First-principles data

Q: What does DFT (PBE) give for K2Mg2BiSb [P4mm]?
A: The total magnetic moment per atom is 0.00 μ_B/atom.

Task: estimate the r2SCAN+rVV10 result for LuAu3Te3 [R-3c].
Answer: total magnetic moment per atom 0.00 μ_B/atom

Q: What does r2SCAN+rVV10 give for CsAuTe [Pmma]?
A: The total magnetic moment per atom is 0.00 μ_B/atom.

Task: estimate the r2SCAN+rVV10 result for K2AgCl3 [P63/mmc].
Answer: total magnetic moment per atom 0.00 μ_B/atom